Rb2LiFeF6 (rubidium lithium iron fluoride) (Fm-3m) / r²SCAN+U / calculated band gap Eg 3.82 eV
CaGa4O7 (calcium gallium oxide) (C2/c) / r²SCAN / root mean square displacement (RMSD) of O along the crystallographic a axis at 298 K 0.107 Å / u_rms(O) along b at 298 K 0.096 Å / rms thermal displacement of O atoms parallel to c at 298 K 0.093 Å
MgCdS2 (magnesium cadmium sulfide) (R-3m), calculated at 300 K / r²SCAN / phonon thermal conductivity 2.8 W m-1 K-1 / monoisotopic lattice thermal conductivity 2.8 W m-1 K-1 / lattice thermal conductivity of a polycrystal with 100 nm grains 2.2 W m-1 K-1 / phononic thermal diffusivity 1.4 mm²/s / constant-volume volumetric heat capacity ρc_v 2.03 MJ/(m³ K) / Cv-weighted anharmonic phonon linewidth as % of frequency 4.8
Ge2Sb2Te5 (Cm), holes / HSE06 with spin–orbit coupling / maximum S²σ/τ at 300 K 14 ×10¹⁰ W/(m K² s) / maximum S²σ/τ at 600 K 39 ×10¹⁰ W/(m K² s) / maximum S²σ/τ at 900 K 55 ×10¹⁰ W/(m K² s)